First-principles data

r²SCAN predicts that hexagonal thorium niobium silicide ThNbSi₃ (303̄1) (#194) has a specific surface energy of 1.69 J/m^2.
r²SCAN gives cubic intermetallic Os₂TaAl (2 1 1) (#225) a specific surface energy of 3.53 J/m^2.
r²SCAN gives orthorhombic intermetallic Ni₃Cu₁₃ (0 1 2) (#38) (non-spin-polarized) a specific surface energy of 1.81 J/m^2.
r²SCAN predicts that monoclinic intermetallic Sc₅Co₂ (1 1 1) (#15) (non-spin-polarized) has a specific surface energy of 1.27 J/m^2.
r²SCAN gives tetragonal manganese iridium oxide MnIrO₄ (1 1 0) (#109) a specific surface energy of 1.83 J/m^2.
r²SCAN+rVV10 gives trigonal sodium hafnium sulfide NaHf₃S₆ (0001) (#164) a specific surface energy of 0.16 J/m^2.
r²SCAN predicts that the (11-1) surface of NbO2F (Cc) (another cut) (remark: may be polar) has a specific surface energy of 1.65 J/m^2.
r²SCAN predicts that orthorhombic strontium magnesium uranium nitride SrMg₂UN₄ (1 1 1) (#42) has a specific surface energy of 0.94 J/m^2.
r²SCAN predicts that the (10-10) surface of Ba2PdSn6 (P-3m1) has a specific surface energy of 0.37 J/m^2.
r²SCAN predicts that orthorhombic thorium osmium telluride Th₃OsTe₂ (1 0 0) (#62) has a specific surface energy of 0.68 J/m^2.
r²SCAN+rVV10 gives monoclinic bismuth scandium sulfide Bi₃ScS₆ (2 0 1) (#11) a specific surface energy of 0.48 J/m^2.
r²SCAN predicts that the (100) surface of antiperovskite Ca3BiN (Pm-3m) (remark: may be polar) has a specific surface energy of 0.99 J/m^2.
r²SCAN predicts that the (001) surface of LaIr2Al2 (P4/nmm) has a specific surface energy of 1.54 J/m^2.
r²SCAN predicts that the (113) surface of Ni6SiAs (P4/mmm) (no spin) has a specific surface energy of 1.79 J/m^2.
r²SCAN gives tetragonal intermetallic FeCo₂ (1 0 1) (#139) a specific surface energy of 2.91 J/m^2.
r²SCAN gives the (310) surface of KPd2Pb2 (C2/m) a specific surface energy of 0.48 J/m^2.
r²SCAN predicts that rhombohedral Cu₂Bi₃Sb₃O₁₄ (101̄1) (#166) has a specific surface energy of 1.08 J/m^2.
r²SCAN gives rhombohedral bismuth scandium telluride BiSc₃Te₂ (101̄1) (#166) a specific surface energy of 0.79 J/m^2.
r²SCAN gives orthorhombic Ti₃ON (1 0 5) (#44) a specific surface energy of 1.82 J/m^2.
r²SCAN gives orthorhombic intermetallic ThSc₄ (1 2 0) (#65) a specific surface energy of 1.37 J/m^2.
r²SCAN predicts that cubic sodium palladium boride Na₂Pd₆B (1 1 0) (#225) has a specific surface energy of 1.29 J/m^2.
r²SCAN+rVV10 predicts that the (001) surface of Cs3LuI6 (C2) has a specific surface energy of 0.11 J/m^2.
r²SCAN gives tetragonal ordered Mg₀.₅Cd₀.₂₅Zn₀.₂₅O (1 1 0) (#121) a specific surface energy of 1.27 J/m^2.
r²SCAN+rVV10 predicts that monoclinic Cu₂SiS₃ (0 2 1) (remark: may be polar) has a specific surface energy of 0.70 J/m^2.
r²SCAN predicts that monoclinic InLiSi₂O₆ (1 0 0) (#15) has a specific surface energy of 1.18 J/m^2.
r²SCAN+rVV10 predicts that orthorhombic lithium ytterbium antimonide LiYbSb (1 1 2) (#62) has a specific surface energy of 0.97 J/m^2.
r²SCAN+rVV10 predicts that the (111) surface of Sr2Pd3Bi5 (Cmc21) has a specific surface energy of 0.71 J/m^2.
r²SCAN predicts that trigonal Cu₂BaGeS₄ (0001) (#152) has a specific surface energy of 0.57 J/m^2.
r²SCAN gives orthorhombic magnesium zinc sulfide MgZn₂S₃ (3 1 0) (#36) a specific surface energy of 0.54 J/m^2.
r²SCAN gives hexagonal intermetallic Ba₃In (123̄1) (#176) (remark: perhaps lowered by a distortion) a specific surface energy of 0.44 J/m^2.
r²SCAN predicts that monoclinic CdCu₂GeTe₃Se (1 0 0) (#8) (remark: may be polar) has a specific surface energy of 0.40 J/m^2.
r²SCAN predicts that hexagonal lanthanum nickel phosphide La₂NiP₂ (101̄3) (#194) (non-spin-polarized) has a specific surface energy of 1.07 J/m^2.